First-principles data

crystal & case & method & work function φ [eV] \\
\hline
barium iridium arsenide (BaIrAs$_{2}$) & slab cut parallel to the (001) plane, ~11 Å thick, indexed on the ordered crystal's axes & r²SCAN & 3.3 \\